First-principles data

formula; symmetry; case; functional; E_surf [J/m²]
gadolinium zirconium oxide Gd2ZrO5; Pnma; (0 1 0) surface plane; r²SCAN; 1.1
intermetallic ScCo2Sn2 (0 0 1); Pmmn; -; r²SCAN; 1.2
bismuth gallium selenide BiGa2Se4; P4/nnc; (1 0 1) surface plane; r²SCAN+rVV10; 0.5
Ag2CdSiTe3S (1 1 -2); Cm; -; r²SCAN; 0.3
calcium lanthanum antimonide CaLa2Sb2; P4/mbm; (3 1 0) surface plane; r²SCAN+rVV10; 1.0
palladium indium arsenide Pd8In2As; P4/mmm; (1 1 3) surface plane; r²SCAN; 1.2
SnGe2O6 (1 1 0); C2/c; -; r²SCAN; 0.9
Zr2PS (0001); R3m; -; r²SCAN; 1.1
calcium scandium tantalum oxide Ca2ScTaO6; P21/c; (0 0 1) surface plane; r²SCAN; 1.4
RbNbTeO6 (1 1 0); Imma; -; r²SCAN; 1.1
Er5Ge3C (10-12); P63/mcm; -; r²SCAN; 1.1
intermetallic MnSn4 (1 1 2); I4/mmm; -; r²SCAN+rVV10; 0.7
Cu2GaBSe4 (1 0 2); I-4; -; r²SCAN; 0.4
SrFeTeO6; C2; (021) surface; r²SCAN; 0.7
cesium rubidium oxide Cs4Rb2O; P21/m; (0 0 1) surface plane; r²SCAN; 0.1
thulium sulfide Tm2S3; Pnma; (1 0 1) surface plane; r²SCAN+rVV10; 0.7